Formula	Space group	Method	Remark	Debye mean of the sound speeds [km/s]	Highest sound speed in any direction [km/s]	Lowest sound speed in any direction [km/s]	Acoustic impedance of a polycrystal [MRayl]	Least lattice thermal conductivity at 300 K by Cahill's model [W/(m K)]
ThSiS	P4/nmm	DFT-PBE	metallic, and in good metals electrons carry most of the heat	2.96	5.45	2.32	35.8	0.67
TiWP	Pnma	DFT-PBEsol	metallic, and in good metals electrons carry most of the heat	3.50	6.40	2.51	61.1	1.01